DFT results

| compound | space group | system | theory | remark | result |
|---|---|---|---|---|---|
| perovskite modification of BaTiO3 | - | (001) film clamped to the lattice of SrMoO3, space group Cm, pseudocubic axes a ≤ b | r2SCAN+rVV10 | not checked against measurements; the cell is polar, so this may be a frozen ferroelectric's response | P_ion (formal charges) 23.3 μC/cm2 |
| wurtzite aluminum nitride | P63mc | Zr substitutional on Al, overall spin moment 1 μB when the defect charge is 0, 2 μB when it is -1 | HISS | this method missed its lab check | transition level ε(0/-1) measured from the VBM 5.82 eV; transition level ε(0/-1) measured down from the CBM 0.79 eV |